First-principles data

Compound & Symmetry & Functional & Result \\
\hline
calcium ferrite-type CaAl2O4 & Pnma & HSE06 & B (HSE06) 204 GPa; shear modulus calculated with the HSE06 hybrid functional 135 GPa; Young's modulus calculated with HSE06 332.6 GPa \\
MgPd4Au4 & I4/mmm & r2SCAN & mass density 14.17 g/cc; energy relative to competing phases 10 meV atom⁻¹; energy of cohesion 3.84 eV per atom; total DOS at the Fermi energy 0.32 per eV per atom \\
Ru2Mg3 & No. 213 & r2SCAN & exothermicity of the N2 uptake reaction 3.92 eV per molecule; first-step N2 uptake by mass 10.2 % \\
Cu2NaO2 & No. 62 & r2SCAN & mass density 5.13 g/cc; energy relative to competing phases -34 meV atom⁻¹; energy of cohesion 3.91 eV per atom \\